Calculated properties

an isolated Rh adatom on Rh(111) with in-surface Pb at a concentration of 1/4 ML was studied in GGA-PBEsol (remark: the added element's arrangement is assumed), where its distance to the nearest Rh atom (at the easiest hop's saddle) equals 2.31 Å, its height above the clean surface's outermost atom (at the easiest hop's saddle) equals 1.33 Å, its Bader charge (at the easiest hop's saddle) equals -0.13 e and its magnitude of its Hirshfeld spin moment (at the easiest hop's saddle) equals 0.00 μB.